Computed values

- 4H-SiC, P_Si-C_Si associate, 4H, q = -1, C1 defect symmetry: PBEsol at r2SCAN's lattice (remark: further local modes may be missing) bond length P-C (the shortest at the defect) 1.713 Å, mean distance from C to 3 C neighbours (for the defect's C) 1.577 Å